Simulation summary

Cd$_{6}$S$_{2}$Te$_{3}$Se in Cm, No. 8
functional: HSE06
formation energy from the elements: -0.65 eV atom⁻¹

BaCuAs in P$\bar{6}$m2, No. 187
functional: PBEsol
formation energy from the elements: -0.77 eV atom⁻¹

Heusler Rh$_{2}$CuSn in Fm$\bar{3}$m, No. 225
functional: r2SCAN
formation energy from the elements: -0.36 eV atom⁻¹

CdAl$_{4}$As$_{4}$Te in R3m, No. 160
functional: LDA
formation energy from the elements: -0.42 eV atom⁻¹

Ta$_{2}$CSe$_{2}$ in R$\bar{3}$m, No. 166
functional: vdW-DF3-opt2
formation energy from the elements: -0.84 eV atom⁻¹

Sn$_{2}$Sb$_{2}$STe$_{4}$ in P$\bar{3}$m1, No. 164
functional: r2SCAN-L
remark: doubtful: it includes the strain energy of another functional's geometry
formation energy from the elements: -0.21 eV atom⁻¹

LiCdTeI in R3m, No. 160
functional: r2SCAN
formation energy from the elements: -1.00 eV atom⁻¹

Zr$_{2}$ZnSi in P4/mmm, No. 123
functional: HSE06
remark: doubtful: it includes the strain energy of another functional's geometry
formation energy from the elements: -0.38 eV atom⁻¹

HfGaSi in Imma, No. 74
functional: r2SCAN+SOC
formation energy from the elements: -0.19 eV atom⁻¹

CsRbLa$_{2}$O$_{4}$ in P$\bar{6}$m2, No. 187
functional: TM
formation energy from the elements: -2.69 eV atom⁻¹

Zr4InSiC2 in P-6m2
functional: LDA
remark: doubtful: it includes the strain energy of another functional's geometry
formation energy from the elements: -0.84 eV atom⁻¹

MgZr$_{2}$In in Fm$\bar{3}$m, No. 225
functional: r2SCAN
formation energy from the elements: -0.16 eV atom⁻¹

Cs2K3NaH4F2 in C2
functional: PET-MAD-S 1.6+D3(BJ) (machine-learned potential)
formation energy from the elements: -1.14 eV atom⁻¹

NbRu$_{2}$Ti in Fm$\bar{3}$m, No. 225
functional: PBEsol
formation energy from the elements: -0.46 eV atom⁻¹

ScNbO$_{4}$ in C2/c, No. 15
functional: LDA
remark: doubtful: it includes the strain energy of another functional's geometry
formation energy from the elements: -3.48 eV atom⁻¹

BaSrBiBr in R$\bar{3}$m, No. 166
functional: MS0
formation energy from the elements: -1.55 eV atom⁻¹

La$_{3}$YTeSe$_{3}$At$_{4}$ in Cm, No. 8
functional: optB86b-vdW
remark: doubtful: it includes the strain energy of another functional's geometry
formation energy from the elements: -1.67 eV atom⁻¹

MgZnTe$_{2}$ in P3m1, No. 156
functional: PBEsol
formation energy from the elements: -0.58 eV atom⁻¹

KNaSrSn in F$\bar{4}$3m, No. 216
functional: PET-OMat-S (machine-learned potential)
formation energy from the elements: -0.27 eV atom⁻¹

MgCd2ZnSe4 in R3m
functional: SCAN+rVV10
formation energy from the elements: -0.86 eV atom⁻¹

HfRePtSe6 in P3m1
functional: r2SCAN
remark: doubtful: it includes the strain energy of another functional's geometry
formation energy from the elements: -0.67 eV atom⁻¹

RbCaAs in P4/nmm
functional: optPBE-vdW
formation energy from the elements: -0.94 eV atom⁻¹

MgHg2Sn2Se5 in R3m
functional: HSE06
formation energy from the elements: -0.46 eV atom⁻¹

ZrTaW2Ge2 in P4mm
functional: PET-OMat-S (machine-learned potential)
formation energy from the elements: -0.23 eV atom⁻¹